First-principles data

compound; symmetry; case; method; remark; isotropic HFCC for lanthanum-139 [MHz]; anisotropic ¹³⁹La hyperfine coupling constant b (A∥ = a + 2b) [MHz]
hexagonal lanthana; P-3m1, No. 164; substitutional Ti on the La site, charge +2, spin 1/2, about Cs symmetry, nucleus: La with 7 O at 2.33 to 2.76 Å, 2.76 Å from the atom with the most spin, mean of 2 alike; r2SCAN on HSE06 geometries; the isotropic part lacks core polarization; -13.9; -1.33